Calculated properties

[PBE] HfTiSe₄ (C2/m, #12), isolated sheet, 2 layers (remark: doubtful): density of states within about 0.2 eV of the Fermi energy = 0.169 states/eV per atom
[PBEsol] fluorite-type Al2Cu (Fm-3m), (111) surface, 9.9 Å film: density of states within about 0.2 eV of the Fermi energy = 0.506 states/eV per atom
[PBEsol] WC-type CrC (P6̄m2, #187), (112̄0) surface, 4.0 Å film (remark: doubtful): density of states within about 0.2 eV of the Fermi energy = 0.858 states/eV per atom
[PBEsol] TiWRh₂ (P4/mmm, #123): density of states within about 0.2 eV of the Fermi energy = 0.870 states/eV per atom, mean Fermi speed = 3.920 10⁵ m/s